DFT results

At the r2SCAN+rVV10 level, the (001) surface of PbS2 (I4/mcm) shows a surface energy of 0.5 J/m2.
According to r2SCAN+rVV10, hexagonal Li3Sb(OH)6Cl2 (P6_3mc) has an E_form of -1.5 eV atom⁻¹.
According to r2SCAN, against HSE06's band edges, P at the S position in tetragonal Mg2TeS (I-42d) has an EC − ED of 2.72 eV, an energy of the defect's acceptor level (E_VBM = 0) of 1.09 eV and a trap depth of the deepest defect level, relative to the nearest band edge of 1.09 eV.
According to r²SCAN, PdPtCdBi (Cmcm) has a volume per atom of 19 Å^3/atom.
At the r²SCAN level, trigonal CaMgCdP2 (P3m1) shows a volume per atom of 22 Å^3/atom.
According to r²SCAN, B8 barium oxide has a DOS effective mass of electrons mde of 0.58 m_0, a DOS effective mass md* for holes of 2.58 m_0, a smallest splitting between the lowest and next conduction bands near the conduction band minimum of 1.81 eV, an electron effective mass in the lightest direction of 0.38 m_0, an electron effective mass in the heaviest direction of 0.69 m_0 and an energy of the lowest opposite-spin conduction state above the conduction band minimum of 0.00 eV. In the lab, BaO (phase not stated) shows an electron mass of 0.86 m_e (500 to 700 K, polaron, Hall mobility).
At the r²SCAN level, orthorhombic Be2PN3 (Cmc2_1) shows a volume per atom of 8 Å^3/atom.
At the r²SCAN level, cubic Nb13N16 (Pm-3n) shows a ρ of 7.31 g cm⁻³, an energy above the convex hull of competing phases of 57 meV per atom, a cohesive energy of 6.74 eV atom⁻¹ and a N(EF) of 0.24 per eV per atom.
According to r²SCAN, K2ZnZrS4 (Cm) has a net magnetization of 0.0 Bohr magnetons per atom.
At the r2SCAN+rVV10 level, Cs2GeCl4 (Pnma) (no spin) shows a volume per atom of 34 Å^3/atom.
According to r2SCAN+rVV10, hexagonal zirconium tribromide (ZrBr3) (P6_3/mcm) has an interchain Eb of 130 meV/Å and a chain binding energy excluding the van der Waals correction of 28 meV/Å.
At the r2SCAN+rVV10 level, tetragonal Al2SnTe (I-42d) shows an E_form of -0.1 eV atom⁻¹.
According to r²SCAN, NbRuB2 (Pnma) has an E_form of -0.6 eV atom⁻¹.
At the r²SCAN level, tetragonal Ca4MgSe5 (I4/m) shows an ε_static (point-charge screening) of 21.0.
According to r²SCAN, trigonal Hf7C6O2 (P-3m1) has a ρ of 11.59 g cm⁻³, an energy above the convex hull of competing phases of 81 meV per atom, a cohesive energy of 7.94 eV atom⁻¹ and a N(EF) of 0.08 per eV per atom.
According to r2SCAN+rVV10, monoclinic DyICl2(001) surface (C2/m) (remark: 4f levels left out) has an ionization energy of 7.4 eV.
At the r²SCAN level, rhombohedral Ca3Ge2(11-20) surface (R-3) shows a surface energy of 0.8 J/m2.
At the r²SCAN level, hexagonal rhenium triboride (ReB3) (P-6m2) shows a ρ of 10.81 g cm⁻³, an energy above the convex hull of competing phases of 28 meV per atom, a cohesive energy of 6.84 eV atom⁻¹ and a N(EF) of 0.15 per eV per atom.
At the r2SCAN+rVV10 level, TlScO2(OH)2 (Pm) shows a shear modulus G of 28 GPa and an elastic modulus of 75 GPa.
According to r²SCAN, orthorhombic LaRh2Al3 (Cmcm) has a spin polarization of the current (negative for minority spin) of 0.00 %, a lowest plasma frequency ωp along any direction of 3.59 eV, a maximum directional plasma frequency ωp,max of 3.99 eV, a ρλ product of 17.3 10⁻¹⁶ Ω m², a ρλ figure of merit along the optimum axis of 15.6 10⁻¹⁶ Ω m² and a worst-axis ρλ product of 19.8 10⁻¹⁶ Ω m².
According to r2SCAN+rVV10, trigonal CsBiMgTeO6 (P312) has an E_form of -1.7 eV atom⁻¹.
According to PBEsol, Li4CaW3O12 (P2/c) has a calculated minimum direct energy gap of 3.81 eV.
At the r²SCAN level, the (013) surface of CsTaTeO6 (Imma) (remark: may be polar) shows a surface energy of 1.2 J/m2.
According to r²SCAN, tetragonal W23Re3GeAs (P4mm) has an E_form of 0.0 eV atom⁻¹.
According to optB86b-vdW, trigonal Na2Li7Sb3 (P-3m1) has a volume per atom of 19 Å^3/atom.
According to r2SCAN+rVV10, SiOS3 (P31) has a volume per atom of 23 Å^3/atom.
According to r²SCAN, trigonal NiCuBi2 (P-3m1) has a calculated band-gap energy of 0.0 eV.
According to r2SCAN+rVV10, monoclinic Sr2Ir3O8 (C2/m) has a shear modulus G of 39 GPa and an elastic modulus of 106 GPa.
According to r²SCAN, tetragonal RbBa4O4 (I4/m) has a bulk modulus K of 47 GPa.
According to r²SCAN, trigonal VAlSi14C16 (P3m1) has a volume per atom of 11 Å^3/atom.
According to r²SCAN, trigonal SrCa2GeS4 (P3_1) has an Eb (hydrogenic donor) of 27.0 meV, a donor Bohr radius of 21.2 Å and an ε_static (point-charge screening) of 12.5.
At the r²SCAN level, orthorhombic Ba16Pt8O23Se (Amm2) shows a volume per atom of 18 Å^3/atom.